Relaxed structures from a DFT study of interstitial H in amorphous Sn-Zn oxide (Sn:Zn = 1:1)

They can include metastable forms and reference structures, such as a clean host or a free molecule. Learned potentials proposed many of the starting structures, and made any amorphous part.

A periodic cell (HO93Sn31Zn31, charge +1), relaxed in r2SCAN:
156
Lattice="12.501 0 0 0 12.501 0 0 0 12.501" pbc="T T T"
O 1.307 11.637 0.138
Zn 2.708 0.509 0.214
Zn 5.102 3.126 0.209
O 10.269 3.831 0.314
Zn 1.249 9.625 0.339
O 5.746 1.149 0.382
Zn 10.731 9.291 0.353
O 1.306 7.089 0.682
Zn 4.562 10.609 0.726
O 11.152 0.482 0.762
O 3.346 2.299 0.845
Sn 11.863 2.567 0.837
O 8.24 5.566 0.772
Zn 2.32 3.961 0.871
O 0.422 4.215 1.145
Sn 7.233 12.483 1.134
Sn 8.471 3.521 1.153
O 8.596 1.522 1.311
O 4.599 7.172 1.359
O 2.793 9.4 1.507
O 10.823 6.668 1.596
O 12.037 9.951 1.563
O 6.326 10.684 1.582
Zn 6.486 6.965 1.73
O 7.91 8.322 1.708
Sn 0.24 12.002 1.758
O 3.751 12.14 1.766
O 0.862 1.468 1.874
O 8.825 11.481 1.968
Sn 0.172 5.98 2.069
O 5.314 3.239 2.244
Sn 2.849 7.466 2.189
Sn 4.597 1.325 2.412
O 2.406 5.419 2.437
Sn 9.961 0.626 2.553
O 10.995 2.398 2.7
Zn 9.374 7.35 2.808
Sn 7.676 9.955 2.936
Zn 3.036 10.692 2.932
O 6.464 0.619 2.982
O 8.259 3.832 3.107
O 0.904 7.544 3.195
Zn 11.286 9.716 3.387
O 1.421 11.587 3.375
O 11.38 11.865 3.392
O 6.429 6.052 3.453
Zn 0.405 2.247 3.605
O 11.758 5.037 3.575
Sn 6.263 4.129 3.715
O 9.474 9.186 3.744
Zn 9.836 4.512 4.052
O 3.277 8.103 4.095
Zn 2.921 4.797 4.215
O 3.928 1.244 4.308
O 4.313 10.723 4.339
O 9.286 1.022 4.378
O 6.685 8.722 4.45
O 9.169 6.384 4.509
O 7.715 11.175 4.641
O 1.483 3.451 4.675
Sn 7.362 0.672 4.884
O 6.549 2.56 4.918
O 4.623 4.423 4.961
O 12.485 9.604 5.026
Sn 0.322 11.726 5.039
Zn 7.256 6.762 5.091
Sn 1.299 7.844 5.157
O 0.11 1.242 5.291
Sn 0.141 4.866 5.345
Sn 4.762 8.952 5.256
Zn 8.428 9.588 5.583
O 10.764 3.823 5.664
O 1.986 5.911 5.673
Sn 3.89 12.211 5.68
Zn 10.549 1.117 5.833
Zn 4.513 2.586 5.835
O 12.135 6.82 5.831
Zn 10.226 6.874 6.063
O 2.015 11.454 6.164
O 5.847 0.15 6.251
O 5.196 7.409 6.429
O 2.539 8.609 6.535
Zn 1.389 2.232 6.557
Zn 7.337 3.269 6.622
O 7.34 5.315 6.569
O 11.481 11.775 6.556
O 8.173 1.452 6.684
O 9.787 8.665 6.721
O 3.23 1.353 6.811
Zn 5.224 5.345 6.818
Zn 11.315 9.838 6.817
O 4.579 10.45 6.885
O 0.417 4.033 7.162
O 5.472 3.41 7.308
O 7.414 9.695 7.28
O 10.683 1.65 7.741
Sn 10.862 3.708 7.678
Zn 1.893 5.441 7.741
Sn 2.151 10.158 7.747
Sn 6.354 11.282 7.666
O 10.196 5.732 7.8
Zn 4.008 7.715 7.955
O 0.278 9.569 8.128
Zn 12.076 0.292 8.283
O 8.853 3.489 8.264
O 3.862 5.842 8.293
Sn 8.222 5.455 8.512
O 1.016 1.655 8.607
Sn 8.819 8.877 8.576
O 7.983 12.021 8.628
Sn 8.718 1.426 8.658
O 7.703 7.31 8.655
Zn 2.981 1.154 8.805
O 10.103 10.473 8.81
O 2.484 3.766 8.969
O 2.687 11.654 8.988
Zn 5.675 3.048 9.129
O 3.288 9.079 9.063
O 0.912 6.4 9.18
Zn 11.471 6.157 9.298
O 5.498 11.54 9.438
O 11.571 3.99 9.52
O 6.521 4.841 9.463
O 10.618 8.065 9.62
O 7.034 1.79 9.753
Sn 11.795 9.906 9.901
O 12.433 11.789 9.855
O 4.369 1.87 10.019
Sn 0.817 3.198 10.01
O 9.788 0.679 10.245
Sn 3.504 5.031 10.165
Sn 3.897 10.595 10.223
O 7.984 9.583 10.343
Sn 8.906 11.366 10.406
O 8.868 5.511 10.618
H 10.241 7.968 10.57
Sn 5.76 0.608 10.836
O 3.131 6.876 10.899
Zn 11.556 0.283 11.248
Sn 1.12 6.834 11.158
O 0.54 8.866 11.176
O 11.764 6.071 11.317
O 1.858 4.52 11.374
Sn 6.962 5.248 11.385
O 0.111 2.034 11.512
O 10.552 10.666 11.471
O 4.867 4.678 11.554
O 7.397 12.046 11.642
O 4.066 12.085 11.563
O 4.572 9.476 11.679
O 6.46 7.1 11.903
Zn 7.83 8.445 11.931
Zn 4.564 7.591 11.963
O 9.712 7.947 11.999
O 7.053 3.446 12.269
Sn 10.049 5.941 12.304

A periodic cell (HO93Sn31Zn31, charge +1), relaxed in HSE06:
156
Lattice="12.501 0 0 0 12.501 0 0 0 12.501" pbc="T T T"
Zn 2.744 0.485 0.213
Zn 5.101 3.115 0.205
O 1.315 11.651 0.173
O 10.265 3.838 0.325
O 5.762 1.139 0.355
Zn 10.692 9.333 0.351
Zn 1.229 9.647 0.365
O 1.284 7.082 0.693
Zn 4.596 10.609 0.703
O 11.147 0.493 0.772
Sn 11.848 2.577 0.845
O 8.242 5.563 0.761
O 3.357 2.279 0.871
Zn 2.3 3.934 0.881
Sn 7.246 12.492 1.121
Sn 8.474 3.531 1.155
O 0.41 4.212 1.174
O 8.595 1.533 1.316
O 4.582 7.171 1.366
O 2.783 9.381 1.514
O 10.817 6.656 1.607
O 12.013 9.985 1.558
O 6.35 10.7 1.574
Zn 6.457 6.995 1.779
O 7.89 8.316 1.759
Sn 0.231 12.032 1.764
O 3.787 12.132 1.76
O 0.838 1.488 1.879
O 8.825 11.499 1.969
Sn 0.165 5.98 2.077
O 5.322 3.218 2.246
Sn 2.835 7.461 2.197
Sn 4.612 1.314 2.414
O 2.401 5.429 2.444
Sn 9.956 0.635 2.553
O 10.978 2.399 2.695
Zn 9.362 7.363 2.821
Sn 7.676 9.967 2.933
Zn 3.028 10.701 2.914
O 6.476 0.625 2.968
O 8.251 3.85 3.096
O 0.907 7.535 3.203
Zn 11.287 9.753 3.392
O 1.415 11.601 3.367
O 11.387 11.893 3.394
O 6.418 6.028 3.474
Zn 0.383 2.26 3.613
O 11.765 5.053 3.59
Sn 6.255 4.113 3.71
O 9.475 9.215 3.738
Zn 9.828 4.537 4.061
O 3.277 8.089 4.1
Zn 2.914 4.801 4.226
O 3.953 1.212 4.301
O 4.285 10.705 4.344
O 9.284 1.006 4.378
O 6.668 8.738 4.441
O 9.162 6.403 4.528
O 7.708 11.184 4.623
O 1.465 3.463 4.684
Sn 7.363 0.673 4.874
O 6.568 2.557 4.91
O 4.623 4.396 4.954
O 0.004 9.615 5.019
Sn 0.348 11.726 5.039
Zn 7.241 6.751 5.103
Sn 1.305 7.838 5.153
Sn 4.765 8.947 5.24
O 0.124 1.23 5.291
Sn 0.139 4.878 5.354
Zn 8.438 9.598 5.566
O 10.767 3.865 5.677
O 1.976 5.914 5.681
Sn 3.901 12.194 5.676
Zn 10.557 1.071 5.834
Zn 4.526 2.567 5.835
O 12.146 6.829 5.831
Zn 10.237 6.875 6.078
O 5.856 0.129 6.235
O 2.03 11.443 6.168
O 5.191 7.409 6.41
O 2.518 8.607 6.536
O 11.506 11.772 6.546
Zn 1.392 2.237 6.552
Zn 7.334 3.268 6.623
O 7.342 5.31 6.595
O 8.165 1.448 6.68
O 9.804 8.678 6.715
O 3.235 1.33 6.795
Zn 5.224 5.325 6.841
Zn 11.349 9.833 6.813
O 4.602 10.441 6.866
O 0.411 4.036 7.158
O 5.473 3.396 7.313
O 7.435 9.704 7.267
Sn 6.364 11.274 7.649
O 10.681 1.654 7.728
Sn 10.866 3.704 7.676
Sn 2.156 10.147 7.747
Zn 1.881 5.439 7.761
O 10.201 5.722 7.815
Zn 4.019 7.706 7.942
O 0.29 9.59 8.151
Zn 12.081 0.302 8.289
O 8.867 3.485 8.265
O 3.858 5.843 8.327
Sn 8.238 5.45 8.518
Sn 8.839 8.889 8.549
Sn 8.714 1.427 8.641
O 1.026 1.66 8.623
O 7.982 12.024 8.607
O 7.757 7.309 8.651
Zn 2.986 1.134 8.792
O 10.108 10.476 8.803
O 2.464 3.783 8.984
O 3.31 9.082 9.046
O 2.697 11.629 8.987
Zn 5.686 3.044 9.138
O 0.91 6.401 9.218
Zn 11.467 6.141 9.319
O 5.515 11.528 9.418
O 11.587 3.984 9.506
O 6.558 4.83 9.463
O 10.629 8.087 9.628
O 7.045 1.775 9.749
Sn 11.787 9.925 9.905
O 12.415 11.8 9.869
O 4.385 1.836 10.002
Sn 0.815 3.192 10.02
O 9.772 0.677 10.216
Sn 3.457 5.038 10.189
Sn 3.926 10.586 10.201
O 7.985 9.594 10.293
Sn 8.898 11.371 10.376
O 8.869 5.519 10.63
H 10.252 7.981 10.563
Sn 5.775 0.595 10.82
O 3.09 6.859 10.945
Zn 11.524 0.311 11.245
Sn 1.086 6.876 11.176
O 0.523 8.888 11.187
O 11.751 6.082 11.336
O 1.855 4.461 11.392
Sn 6.967 5.236 11.379
O 10.524 10.675 11.449
O 0.073 2.055 11.516
O 4.869 4.641 11.501
O 4.093 12.063 11.543
O 7.409 12.042 11.63
O 4.562 9.468 11.663
Zn 7.817 8.395 11.817
O 6.445 7.077 11.87
Zn 4.554 7.586 11.971
O 9.694 7.954 12.016
O 7.052 3.46 12.286
Sn 10.038 5.955 12.319

A periodic cell (HO93Sn31Zn31, charge +1), relaxed in r2SCAN:
156
Lattice="12.501 0 0 0 12.501 0 0 0 12.501" pbc="T T T"
O 1.289 11.64 0.116
Zn 2.704 0.492 0.227
Zn 5.091 3.11 0.215
Zn 10.604 9.379 0.347
O 5.746 1.13 0.411
O 10.251 3.877 0.367
Zn 1.234 9.622 0.356
O 1.291 7.067 0.689
O 11.11 0.478 0.778
O 8.159 5.568 0.759
Zn 4.567 10.591 0.758
O 3.343 2.275 0.868
Sn 11.803 2.574 0.878
Zn 2.328 3.942 0.942
Sn 8.449 3.527 1.159
O 0.416 4.188 1.2
Sn 7.228 12.459 1.161
O 8.579 1.52 1.333
O 4.612 7.15 1.33
O 2.778 9.375 1.525
O 12.01 9.952 1.523
O 10.792 6.647 1.642
O 6.314 10.674 1.624
Sn 0.213 12 1.737
Zn 6.487 6.982 1.754
O 3.742 12.123 1.777
O 0.845 1.457 1.854
O 7.892 8.256 1.929
O 8.81 11.454 1.989
Sn 0.134 5.961 2.073
O 5.298 3.241 2.249
Sn 2.855 7.425 2.164
Sn 4.594 1.315 2.417
O 2.444 5.383 2.429
Sn 9.935 0.598 2.566
O 10.986 2.374 2.752
Zn 9.371 7.365 2.879
Zn 3.004 10.684 2.938
O 6.447 0.616 3.005
Sn 7.638 9.93 3.002
O 8.247 3.847 3.115
O 0.921 7.469 3.197
Zn 11.311 9.689 3.355
O 1.398 11.602 3.362
O 11.369 11.85 3.372
O 6.402 6.067 3.496
Zn 0.421 2.218 3.57
O 11.744 5.022 3.623
Sn 6.246 4.149 3.709
O 9.511 9.232 3.803
Zn 9.826 4.514 4.065
O 3.295 8.012 4.089
Zn 2.942 4.8 4.205
O 3.903 1.242 4.317
O 9.255 1.064 4.371
O 4.264 10.687 4.358
O 6.627 8.736 4.496
O 1.49 3.433 4.632
O 9.167 6.36 4.555
O 7.71 11.211 4.659
Sn 7.347 0.703 4.904
O 6.504 2.576 4.912
O 0.098 9.521 4.943
O 4.617 4.428 4.981
Sn 0.285 11.706 5.021
Zn 7.245 6.82 5.11
Sn 1.366 7.789 5.143
O 0.092 1.224 5.286
Sn 4.73 8.919 5.281
Sn 0.155 4.833 5.369
Zn 8.627 9.757 5.599
Zn 10.576 1.548 5.675
O 10.748 3.709 5.7
O 2.002 5.852 5.71
Sn 3.894 12.207 5.671
Zn 4.533 2.592 5.837
O 12.171 6.789 5.87
Zn 10.241 6.829 6.082
O 2.01 11.485 6.143
O 5.834 0.149 6.27
Zn 1.475 2.221 6.358
O 11.352 11.525 6.377
O 5.199 7.396 6.478
O 2.602 8.616 6.506
Zn 7.309 3.346 6.598
O 7.355 5.346 6.614
O 8.117 1.564 6.677
O 9.871 8.653 6.667
Zn 11.547 9.568 6.695
O 3.204 1.384 6.823
Zn 5.215 5.359 6.834
O 4.579 10.452 6.904
O 0.454 3.886 7.142
O 7.533 9.733 7.242
O 5.453 3.427 7.328
O 10.658 1.607 7.682
Sn 2.239 10.19 7.718
Sn 6.383 11.249 7.667
Sn 10.909 3.686 7.763
Zn 1.886 5.393 7.786
O 10.244 5.707 7.805
Zn 4.022 7.697 8.01
O 0.377 9.622 8.116
Zn 11.324 12.294 8.162
O 8.907 3.522 8.335
O 3.857 5.827 8.329
Sn 8.254 5.489 8.541
Sn 8.991 8.906 8.523
Sn 8.677 1.49 8.636
O 7.977 12.088 8.596
O 7.819 7.364 8.723
Zn 3.126 1.2 8.817
O 10.155 10.656 8.783
O 2.435 3.778 9.019
O 2.738 11.684 8.976
O 1.174 1.532 9.062
Zn 5.711 3.092 9.15
O 3.323 9.096 9.07
O 0.904 6.374 9.2
Zn 11.429 6.359 9.305
H 0.808 0.666 9.397
O 10.739 8.206 9.399
O 5.524 11.558 9.44
O 6.542 4.87 9.466
O 11.617 3.975 9.575
O 12.382 11.861 9.741
O 7.046 1.824 9.789
Sn 11.818 9.879 9.883
O 4.416 1.932 10.072
O 9.795 0.729 10.195
Sn 0.832 3.241 10.177
Sn 3.499 5.03 10.198
O 7.986 9.678 10.159
Sn 3.918 10.617 10.23
Sn 8.906 11.425 10.381
O 8.861 5.533 10.646
Sn 5.782 0.623 10.857
O 3.112 6.875 10.914
Zn 11.527 0.288 11.244
Sn 1.099 6.872 11.162
O 0.615 8.905 11.151
O 11.733 6.132 11.329
Sn 6.953 5.226 11.406
O 10.57 10.731 11.437
O 1.892 4.502 11.463
Zn 7.823 8.312 11.45
O 0.046 2.035 11.587
O 4.872 4.667 11.568
O 4.071 12.115 11.555
O 4.567 9.496 11.693
O 7.413 12.054 11.654
O 6.428 7.108 11.777
Zn 4.559 7.608 11.947
O 9.561 8.014 12.146
O 7.045 3.408 12.262
Sn 10.001 6.051 12.313

A periodic cell (HO93Sn31Zn31, charge +1), relaxed in HSE06:
156
Lattice="12.501 0 0 0 12.501 0 0 0 12.501" pbc="T T T"
O 1.298 11.665 0.144
Zn 2.743 0.478 0.221
Zn 5.099 3.106 0.211
Zn 10.6 9.421 0.333
O 5.767 1.121 0.385
O 10.25 3.872 0.369
Zn 1.224 9.665 0.359
O 8.178 5.565 0.718
O 1.252 7.037 0.7
Zn 4.606 10.618 0.725
O 11.103 0.481 0.79
O 3.363 2.258 0.897
Sn 11.786 2.578 0.882
Zn 2.314 3.923 0.966
Sn 8.453 3.542 1.15
Sn 7.246 12.473 1.148
O 0.401 4.179 1.24
O 8.577 1.536 1.342
O 4.574 7.157 1.336
O 2.739 9.351 1.536
O 12 9.991 1.519
O 6.339 10.695 1.611
O 10.765 6.626 1.656
Sn 0.205 12.03 1.742
O 3.774 12.118 1.77
O 0.825 1.476 1.852
Zn 6.357 7.103 1.968
O 7.844 8.265 1.955
O 8.806 11.475 1.998
Sn 0.098 5.949 2.081
Sn 2.807 7.414 2.156
O 5.315 3.224 2.254
Sn 4.611 1.308 2.416
O 2.454 5.383 2.433
Sn 9.932 0.606 2.566
O 10.975 2.369 2.747
Zn 9.331 7.368 2.891
Zn 2.986 10.691 2.909
O 6.457 0.614 2.995
Sn 7.625 9.951 3.014
O 8.232 3.882 3.094
O 0.903 7.437 3.202
Zn 11.312 9.721 3.354
O 1.391 11.626 3.355
O 11.373 11.871 3.376
Zn 0.399 2.234 3.567
O 11.727 5.033 3.646
O 6.378 6.044 3.583
Sn 6.241 4.129 3.715
O 9.502 9.254 3.782
Zn 9.796 4.553 4.092
O 3.273 7.985 4.076
Zn 2.94 4.809 4.217
O 3.926 1.215 4.307
O 9.251 1.059 4.368
O 6.545 8.755 4.423
O 4.212 10.672 4.36
O 1.47 3.449 4.631
O 9.134 6.391 4.589
O 7.72 11.22 4.654
Sn 7.35 0.703 4.896
O 6.526 2.57 4.908
O 0.124 9.521 4.927
O 4.612 4.388 4.983
Sn 0.304 11.71 5.018
Sn 1.367 7.78 5.132
Zn 7.191 6.83 5.195
O 0.097 1.218 5.279
Sn 4.692 8.912 5.258
Sn 0.149 4.843 5.377
Zn 8.722 9.829 5.597
Zn 10.58 1.573 5.66
O 10.742 3.718 5.712
O 1.989 5.857 5.718
Sn 3.895 12.191 5.66
Zn 4.544 2.564 5.84
O 12.178 6.794 5.869
Zn 10.245 6.842 6.096
O 2.02 11.474 6.148
O 5.837 0.124 6.246
Zn 1.481 2.231 6.327
O 5.222 7.39 6.435
O 11.389 11.509 6.371
O 2.612 8.62 6.475
Zn 7.297 3.322 6.614
O 7.344 5.308 6.641
O 8.111 1.545 6.679
O 9.917 8.681 6.664
Zn 11.609 9.56 6.7
O 3.198 1.361 6.805
Zn 5.209 5.312 6.862
O 4.597 10.444 6.883
O 0.444 3.89 7.131
O 7.576 9.758 7.212
O 5.445 3.387 7.345
Sn 6.397 11.239 7.64
O 10.658 1.608 7.671
Sn 2.269 10.169 7.708
Sn 10.915 3.68 7.766
Zn 1.874 5.403 7.807
O 10.255 5.689 7.811
Zn 4.104 7.685 8.007
O 0.415 9.623 8.137
Zn 11.329 12.297 8.15
O 8.926 3.508 8.342
O 3.864 5.83 8.364
Sn 8.269 5.475 8.541
Sn 9.012 8.909 8.502
Sn 8.679 1.484 8.626
O 7.863 7.356 8.587
O 7.973 12.085 8.584
Zn 3.138 1.169 8.804
O 10.16 10.659 8.77
O 2.409 3.806 9.032
O 3.378 9.088 9.041
O 2.759 11.647 8.973
O 1.211 1.519 9.129
Zn 5.73 3.087 9.175
O 0.898 6.385 9.236
Zn 11.419 6.362 9.315
H 0.826 0.657 9.442
O 10.75 8.227 9.397
O 5.552 11.531 9.421
O 6.584 4.851 9.469
O 11.642 3.961 9.561
O 12.377 11.866 9.739
O 7.066 1.803 9.792
Sn 11.817 9.898 9.873
O 4.44 1.887 10.054
O 8.013 9.656 10.138
O 9.783 0.713 10.17
Sn 0.833 3.227 10.197
Sn 3.455 5.037 10.225
Sn 3.954 10.602 10.207
Sn 8.9 11.415 10.351
O 8.863 5.581 10.632
Sn 5.805 0.604 10.84
O 3.066 6.853 10.968
Zn 11.499 0.305 11.233
Sn 1.062 6.913 11.177
O 0.591 8.926 11.163
O 11.716 6.144 11.341
Sn 6.961 5.239 11.401
O 10.559 10.741 11.407
O 1.901 4.426 11.489
O 4.875 4.64 11.519
Zn 7.827 8.31 11.464
O 4.109 12.09 11.537
O 0.001 2.047 11.592
O 6.406 7.111 11.644
O 7.428 12.039 11.644
O 4.516 9.487 11.695
Zn 4.565 7.597 11.945
O 9.554 8.029 12.186
O 7.045 3.433 12.269
Sn 9.987 6.069 12.317

A periodic cell (HO93Sn31Zn31, charge -1), relaxed in r2SCAN:
156
Lattice="12.501 0 0 0 12.501 0 0 0 12.501" pbc="T T T"
Zn 1.395 9.811 0.091
O 1.232 11.788 0.1
Zn 2.72 0.535 0.203
Zn 5.103 3.109 0.209
Zn 10.911 9.23 0.221
O 10.267 3.837 0.306
O 5.753 1.145 0.407
O 1.282 7.007 0.696
Zn 4.635 10.624 0.696
O 11.128 0.491 0.784
Sn 11.835 2.552 0.827
O 8.223 5.562 0.768
O 3.347 2.307 0.854
Zn 2.312 3.963 0.898
Sn 7.255 12.492 1.145
Sn 8.485 3.542 1.159
O 0.413 4.181 1.176
O 8.594 1.543 1.338
O 4.551 7.131 1.314
O 2.796 9.403 1.425
O 12.083 9.995 1.547
O 10.8 6.624 1.624
O 6.344 10.715 1.634
Zn 6.417 6.977 1.751
O 7.83 8.282 1.812
Sn 0.224 12.006 1.777
O 3.748 12.134 1.758
O 0.836 1.479 1.901
O 8.832 11.504 2.003
Sn 0.138 5.946 2.082
Sn 2.8 7.463 2.132
O 5.307 3.237 2.259
Sn 4.616 1.31 2.406
O 2.401 5.402 2.452
Sn 9.957 0.641 2.582
O 10.976 2.416 2.712
Zn 9.338 7.353 2.802
Zn 3.027 10.666 2.883
O 6.48 0.63 3.005
Sn 7.688 9.952 2.958
O 8.251 3.845 3.118
O 0.881 7.523 3.187
Zn 11.287 9.717 3.327
O 1.433 11.589 3.37
O 11.38 11.88 3.42
O 6.382 6.046 3.476
Zn 0.379 2.266 3.616
O 11.743 5.025 3.609
Sn 6.26 4.121 3.731
O 9.492 9.191 3.728
O 3.273 8.085 4.024
Zn 9.815 4.525 4.089
Zn 2.915 4.802 4.224
O 3.938 1.234 4.3
O 4.292 10.709 4.305
O 9.287 1.034 4.413
O 9.131 6.388 4.526
O 6.665 8.749 4.479
O 1.475 3.458 4.687
O 7.734 11.183 4.655
Sn 7.361 0.665 4.918
O 6.546 2.554 4.938
O 4.607 4.396 4.98
O 12.497 9.595 4.992
Sn 0.339 11.715 5.04
Zn 7.201 6.784 5.12
Sn 1.294 7.848 5.136
Sn 4.715 8.936 5.233
O 0.119 1.237 5.298
Sn 0.137 4.867 5.371
Zn 8.398 9.61 5.617
O 10.764 3.815 5.684
O 1.983 5.919 5.689
Sn 3.899 12.196 5.659
Zn 4.502 2.564 5.843
O 12.131 6.826 5.836
Zn 10.569 1.087 5.856
Zn 10.211 6.888 6.063
O 2.036 11.441 6.14
O 5.844 0.126 6.274
O 5.237 7.352 6.351
O 2.609 8.627 6.433
Zn 1.383 2.22 6.578
O 7.319 5.273 6.576
O 11.498 11.753 6.551
O 8.163 1.45 6.714
Zn 7.325 3.249 6.652
O 9.786 8.695 6.659
O 3.221 1.342 6.799
Zn 5.215 5.287 6.826
Zn 11.364 9.793 6.798
O 4.585 10.43 6.837
O 0.422 4.032 7.178
O 5.455 3.368 7.333
O 7.426 9.695 7.322
O 10.69 1.639 7.75
Sn 10.86 3.704 7.701
Sn 2.248 10.129 7.723
Sn 6.322 11.242 7.723
Zn 1.89 5.47 7.763
O 10.177 5.71 7.778
Zn 4.217 7.694 7.963
O 0.362 9.556 8.081
Zn 12.069 0.257 8.312
O 8.852 3.48 8.297
O 3.882 5.847 8.313
Sn 8.213 5.452 8.515
O 1.022 1.641 8.62
O 7.698 7.311 8.571
Sn 8.905 8.836 8.587
Sn 8.709 1.425 8.693
O 7.926 12.049 8.672
Zn 2.986 1.089 8.8
O 10.079 10.541 8.771
O 2.756 11.631 8.931
O 2.468 3.8 8.988
O 3.453 9.047 8.97
Zn 5.644 3.039 9.167
O 0.904 6.406 9.205
Zn 11.42 6.286 9.288
O 10.687 8.103 9.356
O 11.569 3.986 9.53
O 6.509 4.833 9.463
O 5.434 11.502 9.467
O 7.021 1.801 9.797
Sn 11.737 9.817 9.822
O 12.461 11.697 9.833
O 4.35 1.837 10.026
Sn 0.807 3.19 10.016
O 9.807 0.68 10.245
Sn 3.468 5.073 10.195
O 7.99 9.588 10.29
Sn 3.806 10.513 10.341
Sn 8.919 11.361 10.398
O 8.836 5.527 10.609
Sn 5.75 0.556 10.828
O 3.091 6.915 10.947
H 2.33 9.944 11.133
Sn 1.056 6.823 11.189
Zn 11.623 0.166 11.277
O 11.725 6.022 11.311
O 0.245 8.777 11.317
O 1.838 4.523 11.399
Sn 6.945 5.234 11.39
O 10.564 10.698 11.447
O 0.109 2.01 11.51
O 4.851 4.651 11.541
O 4.088 12.083 11.607
O 4.958 9.514 11.656
O 7.414 12.047 11.657
Zn 7.793 8.443 11.832
O 6.446 7.079 11.885
Zn 4.573 7.679 11.942
O 9.621 7.993 12.158
O 7.046 3.442 12.287
Sn 10.006 6.03 12.283

A periodic cell (HO93Sn31Zn31, charge -1), relaxed in HSE06:
156
Lattice="12.501 0 0 0 12.501 0 0 0 12.501" pbc="T T T"
Zn 1.392 9.821 0.109
O 1.257 11.79 0.137
Zn 2.757 0.514 0.211
Zn 5.105 3.096 0.205
Zn 10.876 9.265 0.214
O 10.263 3.834 0.318
O 5.77 1.132 0.387
O 1.267 6.997 0.704
Zn 4.671 10.624 0.676
O 11.124 0.5 0.789
Sn 11.823 2.557 0.835
O 8.227 5.553 0.754
O 3.36 2.29 0.882
Zn 2.295 3.94 0.909
Sn 7.27 12.497 1.132
Sn 8.486 3.545 1.158
O 0.4 4.177 1.203
O 8.594 1.55 1.342
O 4.538 7.124 1.321
O 2.789 9.379 1.435
O 12.055 10.027 1.542
O 10.796 6.612 1.634
O 6.371 10.726 1.625
Zn 6.379 7.009 1.823
Sn 0.214 12.025 1.776
O 3.789 12.123 1.758
O 0.813 1.49 1.903
O 7.808 8.268 1.883
O 8.833 11.519 2.007
Sn 0.131 5.944 2.088
Sn 2.79 7.453 2.138
O 5.322 3.215 2.261
Sn 4.639 1.296 2.407
O 2.401 5.407 2.455
Sn 9.953 0.646 2.583
O 10.962 2.411 2.709
Zn 9.333 7.364 2.821
Zn 3.02 10.673 2.867
O 6.496 0.631 2.995
Sn 7.686 9.962 2.962
O 8.244 3.861 3.106
O 0.887 7.511 3.19
Zn 11.282 9.755 3.332
O 1.425 11.598 3.356
O 11.386 11.905 3.421
O 6.372 6.018 3.509
Zn 0.364 2.276 3.621
O 11.752 5.039 3.621
Sn 6.255 4.101 3.729
O 9.489 9.218 3.729
O 3.275 8.063 4.027
Zn 9.81 4.545 4.096
Zn 2.91 4.806 4.235
O 3.968 1.203 4.292
O 4.263 10.688 4.314
O 9.285 1.016 4.414
O 9.128 6.401 4.547
O 6.641 8.761 4.484
O 7.725 11.189 4.639
O 1.458 3.47 4.695
Sn 7.364 0.663 4.912
O 6.566 2.55 4.932
O 4.607 4.37 4.973
O 0.016 9.605 4.983
Sn 0.362 11.718 5.033
Zn 7.19 6.777 5.135
Sn 1.3 7.843 5.128
Sn 4.705 8.928 5.232
O 0.133 1.228 5.295
Sn 0.135 4.879 5.379
Zn 8.406 9.618 5.603
O 10.768 3.856 5.699
O 1.973 5.924 5.695
Sn 3.91 12.181 5.655
Zn 4.517 2.546 5.844
O 12.142 6.837 5.831
Zn 10.579 1.05 5.855
Zn 10.223 6.89 6.078
O 2.049 11.439 6.137
O 5.853 0.103 6.262
O 5.219 7.354 6.354
O 2.592 8.638 6.418
O 11.524 11.754 6.537
Zn 1.385 2.225 6.571
O 7.32 5.272 6.6
O 8.155 1.447 6.712
Zn 7.323 3.25 6.655
O 9.806 8.709 6.651
O 3.227 1.326 6.78
Zn 5.214 5.272 6.843
Zn 11.396 9.794 6.79
O 4.598 10.423 6.825
O 0.418 4.039 7.175
O 5.457 3.357 7.338
O 7.445 9.709 7.311
O 10.687 1.646 7.738
Sn 10.865 3.704 7.704
Sn 2.254 10.126 7.715
Sn 6.324 11.232 7.715
Zn 1.876 5.466 7.785
O 10.183 5.705 7.796
Zn 4.223 7.681 7.977
O 0.374 9.583 8.097
Zn 12.078 0.267 8.31
O 8.865 3.478 8.296
O 3.878 5.841 8.351
Sn 8.227 5.451 8.521
O 1.029 1.65 8.631
O 7.752 7.314 8.565
Sn 8.929 8.853 8.556
Sn 8.703 1.429 8.676
O 7.918 12.054 8.656
Zn 2.993 1.079 8.785
O 10.086 10.555 8.759
O 2.765 11.618 8.916
O 2.448 3.812 9.008
O 3.456 9.054 8.956
Zn 5.657 3.035 9.175
O 0.9 6.409 9.239
Zn 11.41 6.301 9.302
O 10.695 8.134 9.357
O 11.583 3.98 9.52
O 6.546 4.822 9.463
O 5.44 11.487 9.455
O 7.032 1.785 9.795
Sn 11.734 9.841 9.822
O 12.44 11.714 9.846
O 4.368 1.807 10.012
Sn 0.801 3.186 10.027
O 9.787 0.682 10.221
Sn 3.427 5.073 10.221
O 7.997 9.598 10.236
Sn 3.803 10.51 10.33
Sn 8.911 11.366 10.367
O 8.839 5.539 10.619
Sn 5.764 0.539 10.812
O 3.057 6.898 10.982
H 2.315 9.975 11.105
Sn 1.028 6.856 11.203
Zn 11.576 0.203 11.264
O 11.708 6.045 11.326
O 0.247 8.8 11.311
O 1.832 4.475 11.415
Sn 6.953 5.22 11.384
O 10.536 10.703 11.422
O 0.075 2.028 11.514
O 4.853 4.616 11.495
O 4.934 9.499 11.64
O 7.425 12.041 11.645
O 4.114 12.068 11.595
Zn 7.79 8.388 11.702
O 6.435 7.058 11.832
Zn 4.569 7.664 11.949
O 9.592 7.994 12.19
O 7.047 3.451 12.299
Sn 9.995 6.039 12.299
